DFT results

[r2SCAN] amorphous In-Ga-Zn oxide (In:Ga:Zn = 3:2:1), O atom (neighbours Ga at 1.88 Å (which has 5 O), In at 2.08 Å (5 O), In at 2.10 Å (6 O)), defect-free, quenched sample 8 (remark: not checked against measurements; a learned potential made the glass): O 1s XPS binding energy shift (initial-state approximation) referenced to the mean of all O sites in the defect-free film = -0.44 eV
[r2SCAN] Pd2Si (palladium silicide) in P-62m, Y diffusion by exchange with a vacancy, occupying the Pd lattice site, associated with a missing Pd atom: net Bader charge of the Y atom in the transition state = 1.77 e, transition-state yttrium magnetic moment = 0 Bohr magnetons, V_rel (saddle point) = 13.2 Å^3, shortest Y–Pd separation in the transition-state geometry = 2.77 Å, shortest Y–Si separation in the transition-state geometry = 2.98 Å
[r2SCAN] sphalerite ZnTe, B on Zn's site, charge +1: B self-force constant (same in all directions) = 7.7 eV/Å²
[DD-PBE0] O_i in a-In-Ga-Zn-O (In:Ga:Zn = 2:3:1) (remark: a learned potential made the glass; not checked against measurements; it may sooner change its charge at most sites; a lower hop is often missed): standard deviation over sites of the lowest single-hop barrier (charge 0, the O-O bond passes to another pair of O) = 0.26 eV
[rev-vdW-DF2] N(CH3)2 adsorbed on Si-terminated tetragonal MoSi2(112) precovered with 1.2 N(CH3)2 per nm², cell cross-section 1.65 nm^2 (remark: this method missed its lab check on clean surfaces; the clean surface's cell may differ in width): E_ads − E_ads(clean surface), positive if weaker = 0.03 eV
[r2SCAN+rVV10] H-passivated Si(100)-2×1 surface made up of H–Si–Si–H dimers, band of the Si-H stretch of SiH bonded to three Si (the 2nd highest in wavenumber of 3 such; 2 modes per cell) at the reacting site after the step Si-H* + Ir(acac)3 → Si-Ir(acac)2* + Hacac, supercell cross-section 1.2 nm² (remark: the product may have lower forms): avg. bond length (stretching bonds) = 1.485 Å, k∥ (Cartesian, interatomic, along the bond) = 16.5 eV/Å²
[transition-state theory on RPBE] isolated Co adatom on Al(111) under 1.5% biaxial tensile strain (remark: not checked against measurements; a lower route may have been missed; the adatom is metastable, as it's lower once it enters or rearranges the surface; functionals disagree on its spin; the prefactor is assumed, and may be tenfold off; only a scale, as the barrier is under 3 kT): Γex per path for adatom exchange with a surface atom at 25 °C = 5.3e+12 s⁻¹, Γex per path for adatom exchange with a surface atom at 100 °C = 6.9e+12 s⁻¹, Γex per path for adatom exchange with a surface atom at 250 °C = 1e+13 s⁻¹, Γex per path for adatom exchange with a surface atom at 400 °C = 1.3e+13 s⁻¹
[transition-state theory on r2SCAN+rVV10] 4H-SiC(0001) fully terminated by OH on the top-layer Si atoms, one per atom, reaction O-H* + Si2Cl6 → O-Si(SiCl3)Cl2* + HCl (first ligand exchange; SiCl3 = trichlorosilyl), slab area 0.98 nm² per cell (remark: this method missed its lab check on barriers; on the hexagonally stacked one of this polytype's two terraces): decadic logarithm of the rate of passage over the barrier (s⁻¹ per empty site) starting from gas at 1 Torr and 100 °C = -18.1, decadic logarithm of the rate of passage over the barrier (s⁻¹ per empty site) starting from gas at 1 Torr and 200 °C = -14.5, decadic logarithm of the rate of passage over the barrier (s⁻¹ per empty site) starting from gas at 1 Torr and 300 °C = -12.0, decadic logarithm of the rate of passage over the barrier (s⁻¹ per empty site) starting from gas at 1 Torr and 400 °C = -10.3, common logarithm of the rate coefficient in s⁻¹ for reaction from the adsorbed state at T = 100 °C = -12.2, common logarithm of the rate coefficient in s⁻¹ for reaction from the adsorbed state at T = 200 °C = -7.2
[harmonic transition-state theory on RPBE//rev-vdW-DF2] CH3CHCH2* → CH3CHCH* + H* on Al/Cu-terminated θ-CuAl2(101): log₁₀(k_−1/s⁻¹), reverse step, per site with θ = 1 for each reacting adsorbate, T = 300 °C = 1.4, common logarithm of the reaction probability per molecule striking the surface from the gas at 300 °C = -15.7
[PBEsol with a finer k-mesh on r2SCAN+rVV10 geometries] short-circuited TiC(111)/Hf0.5Zr0.5O2(001)/TiC(111) capacitor with a polar Pca2_1 film and Ti-terminated electrodes, 8 cation monolayers, chemically ordered, rocksalt TiC epitaxially strained to the ferroelectric, atomically sharp interfaces, monodomain, P referenced to the Fm-3m fluorite phase (remark: the same calculation in r2SCAN+rVV10 missed its lab check; includes any change in the interface's bonding): switching-induced shift of the electron injection barrier (P away from minus toward the electrode) = 0.40 eV
[r2SCAN+SOC] CaNiIn4 in Cmcm (remark: not checked against measurements): spin-summed Fermi surface area = 18.7 Å⁻², average Fermi velocity = 8.45 ×10⁵ m/s, DOS at EF = 0.334 states/(eV atom)
[harmonic transition-state theory on RPBE//rev-vdW-DF2] reaction Ti(N(CH3)2)2Cl2* → Ti(N(CH3)2)2Cl* + Cl* on Si-terminated C54-TiSi2(111) precovered with 8.8 Cl per nm², cell cross-section 1.36 nm^2 (remark: the surface itself rearranges; the layer rearranges into a lower form than its reference; the barrier may be too high, as the path starts above the reactants' lowest state; the saddle has no imaginary mode on a rigid slab; counts from the reactant's rearranged layer; the top may be too high, as its layer is in a higher form than the reactant's; the search may have missed a lower arrangement of the layer; may include a further rebuilding of the surface; may be too fast, as any rise to the separated fragments isn't counted; the reactant is unbound in this method, so this means little): log10 of the forward rate coefficient in s⁻¹ at 200 °C = -24.4, log10 of the forward rate coefficient in s⁻¹ at 300 °C = -18.3, log10 of the forward rate coefficient in s⁻¹ at 400 °C = -14.0
[r2SCAN] a-Ga-Zn-O (cation ratio Ga:Zn = 1:5), O atom (bonded to 4 Zn at 1.91 to 2.05 Å) (the higher in coupling of 2 such), pristine, quenched model 6 (remark: such values missed their lab check; a learned potential made the glass): ¹⁷O NMR quadrupolar coupling parameter C_Q = 3.09 MHz, EFG tensor asymmetry = 0.84
[r2SCAN+rVV10] polar o-phase (Pca21) ZrO2 (001) layer between two grounded Co-terminated CoSi2 (001) contacts, 8 cation planes thick, fluorite-type CoSi2 strained to fit the film, abrupt single-domain model, polarization counted from cubic fluorite, polarized from bottom to top, with one O moved from the film's outermost layer into the electrode at the bottom interface, one per 53 Å², neutral cell, planes counted from the interface that the polarization points away from (remark: not checked against measurements): defect-induced band-edge shift in cation plane 1 (referenced to EF) = -0.12 eV, defect-induced band-edge shift in cation plane 2 (referenced to EF) = -0.25 eV, defect-induced band-edge shift in cation plane 3 (referenced to EF) = -0.26 eV, defect-induced band-edge shift in cation plane 4 (referenced to EF) = -0.19 eV, defect-induced band-edge shift in cation plane 5 (referenced to EF) = -0.14 eV, defect-induced band-edge shift in cation plane 6 (referenced to EF) = -0.09 eV
[r2SCAN on r2SCAN+rVV10 geometries] monoclinic HfO2(001) hydroxylated to 7.6 bridged OH groups/nm², surface Hf atom (bonded to 6 O, and to O of the adsorbate; 1.1 Å below the adsorbate-free surface's top heavy atom; one of 2 alike) beside intact adsorbed CO2, at a coverage of 0.95/nm² (remark: a bond of the surface opens): Bader charge on Hf in the ground state = 2.66 e, final-state partial charge on Hf from Bader analysis, including the charge of the core hole = 2.80 e, range of initial-state Hf 4f7/2 core-level shifts among like atoms (max − min) = 0.25 eV
[a collision-limit estimate on ωB97M(2)//PBE0-D3(BJ)] the gas-phase reaction TiCpF3 → TiCpF2 + F (remark: not checked against measurements): upper-bound log10 k(p→∞) at 200 °C, with k in s⁻¹ = -39.6, upper-bound log10 k(p→∞) at 300 °C, with k in s⁻¹ = -29.6, upper-bound log10 k(p→∞) at 400 °C, with k in s⁻¹ = -22.7